Calculated properties

[HSE06] orthorhombic InGaO3 (space group Pna21, no. 33): minimum direct CB1–CB2 splitting near the CBM (HSE06, up to 5 eV) = 2.47 eV
[HSE06] trigonal PbAs2O6 (space group P-31m, no. 162): minimum direct CB1–CB2 splitting near the CBM (HSE06, up to 5 eV) = 1.60 eV
[HSE06] monoclinic Ga2Ge2O7 (space group P21/c, no. 14), carriers: electrons: minimum direct CB1–CB2 splitting near the CBM (HSE06, up to 5 eV) = 2.22 eV
[HSE06] triclinic SrHPO4 (strontium hydrogen phosphate) (space group P-1, no. 2): minimum direct CB1–CB2 splitting near the CBM (HSE06, up to 5 eV) = 1.09 eV
[HSE06] rhombohedral InAlO3 (space group R3c, no. 161): minimum direct CB1–CB2 splitting near the CBM (HSE06, up to 5 eV) = 2.24 eV
[HSE06] zinkosite (zinc sulfate): minimum direct CB1–CB2 splitting near the CBM (HSE06, up to 5 eV) = 1.91 eV
[HSE06] α-tellurium dioxide (space group P41212, no. 92): minimum direct CB1–CB2 splitting near the CBM (HSE06, up to 5 eV) = 0.42 eV
[HSE06] Zn2P2O7 (space group C2/c), carriers: electrons: minimum direct CB1–CB2 splitting near the CBM (HSE06, up to 5 eV) = 2.04 eV
[HSE06] tetragonal GaSnTaO6 (space group P42nm, no. 102): minimum direct CB1–CB2 splitting near the CBM (HSE06, up to 5 eV) = 1.02 eV
[HSE06] cubic Ba2HfSnO6 (space group Fm-3m, no. 225): minimum direct CB1–CB2 splitting near the CBM (HSE06, up to 5 eV) = 0.50 eV
[HSE06] orthorhombic BaSi4O9 (space group Ama2, no. 40), carriers: electrons: minimum direct CB1–CB2 splitting near the CBM (HSE06, up to 5 eV) = 1.15 eV
[HSE06] LaZr3N5 (space group Cmcm), carriers: electrons: minimum direct CB1–CB2 splitting near the CBM (HSE06, up to 5 eV) = 0.39 eV
[HSE06] monoclinic Ga4Ge3O12 (space group P2/m, no. 10): minimum direct CB1–CB2 splitting near the CBM (HSE06, up to 5 eV) = 1.44 eV
[HSE06] Ba4Ge5Si3O20 (space group P1), carriers: electrons: minimum direct CB1–CB2 splitting near the CBM (HSE06, up to 5 eV) = 0.74 eV
[HSE06] monoclinic Tl2GeO3 (space group C2/c, no. 15), carriers: electrons: minimum direct CB1–CB2 splitting near the CBM (HSE06, up to 5 eV) = 0.02 eV
[HSE06] In2Hf3O9 (space group C2), carriers: electrons: minimum direct CB1–CB2 splitting near the CBM (HSE06, up to 5 eV) = 1.71 eV